- Ga1 Pd4 Sn1 (space group Pnma, #62): r²SCAN free-carrier plasma frequency 4.89 eV, r.m.s. Fermi speed 6.71 ×10⁵ m/s, resistivity–mean free path product (ρλ) 14.5 ×10⁻¹⁶ Ω m², minimum plasma frequency 4.42 eV, Drude plasma energy (maximum over directions) 5.38 eV, resistivity × MFP along the best axis 11.6 ×10⁻¹⁶ Ω m²
- As2 Ca1 La1 Rh2 (space group Imm2, #44): r²SCAN free-carrier plasma frequency 3.11 eV, r.m.s. Fermi speed 3.80 ×10⁵ m/s, resistivity–mean free path product (ρλ) 20.0 ×10⁻¹⁶ Ω m², minimum plasma frequency 2.69 eV, Drude plasma energy (maximum over directions) 3.47 eV, resistivity × MFP along the best axis 14.9 ×10⁻¹⁶ Ω m²
- Pd2AgAs (space group Cmcm): r²SCAN free-carrier plasma frequency 4.23 eV, r.m.s. Fermi speed 5.68 ×10⁵ m/s, resistivity–mean free path product (ρλ) 17.2 ×10⁻¹⁶ Ω m², minimum plasma frequency 3.78 eV, Drude plasma energy (maximum over directions) 4.64 eV, resistivity × MFP along the best axis 15.9 ×10⁻¹⁶ Ω m²
- Ga1 In1 Pd1 Zn1 (space group Cm, #8): r²SCAN free-carrier plasma frequency 6.65 eV, r.m.s. Fermi speed 11.1 ×10⁵ m/s, resistivity–mean free path product (ρλ) 12.7 ×10⁻¹⁶ Ω m², minimum plasma frequency 6.36 eV, Drude plasma energy (maximum over directions) 6.98 eV, resistivity × MFP along the best axis 11.7 ×10⁻¹⁶ Ω m²
- Al2 Sn2 Sr1 (space group I4/mmm, #139): r²SCAN free-carrier plasma frequency 3.48 eV, r.m.s. Fermi speed 7.64 ×10⁵ m/s, resistivity–mean free path product (ρλ) 35.1 ×10⁻¹⁶ Ω m², minimum plasma frequency 3.35 eV, Drude plasma energy (maximum over directions) 3.72 eV, resistivity × MFP along the best axis 31.2 ×10⁻¹⁶ Ω m²
- Hf1 Ru1 Si2 (space group Immm, #71): r²SCAN free-carrier plasma frequency 2.26 eV, r.m.s. Fermi speed 3.08 ×10⁵ m/s, resistivity–mean free path product (ρλ) 32.8 ×10⁻¹⁶ Ω m², minimum plasma frequency 1.73 eV, Drude plasma energy (maximum over directions) 3.04 eV, resistivity × MFP along the best axis 19.5 ×10⁻¹⁶ Ω m²
- B2 Ge1 Mn5 (space group I4/mcm, #140): r²SCAN free-carrier plasma frequency 2.46 eV, r.m.s. Fermi speed 2.06 ×10⁵ m/s, resistivity–mean free path product (ρλ) 18.2 ×10⁻¹⁶ Ω m², minimum plasma frequency 2.38 eV, Drude plasma energy (maximum over directions) 2.60 eV, resistivity × MFP along the best axis 16.1 ×10⁻¹⁶ Ω m²
- LaRuSb3 (space group Pbcm): r²SCAN+rVV10 free-carrier plasma frequency 2.97 eV, r.m.s. Fermi speed 4.10 ×10⁵ m/s, resistivity–mean free path product (ρλ) 25.9 ×10⁻¹⁶ Ω m², minimum plasma frequency 1.18 eV, Drude plasma energy (maximum over directions) 3.63 eV, resistivity × MFP along the best axis 18.3 ×10⁻¹⁶ Ω m²